First-principles data

Crystal, Space group, Case, experiment, Method, ΔH_f [eV per atom]
Ba2TaO5, P1, -, -, r2SCAN, -2.99
Ti2Zn3Si, "Pbam, #55", -, -, r2SCAN, -0.35
ditantalum nitride, "Pnnm, #58", NSP calculation, Ta2N (hexagonal): formation enthalpy -64.7 kcal/mol (298 K), r2SCAN, -1.00
LaGeP2, "P1, #1", -, -, r²SCAN+rVV10, -0.91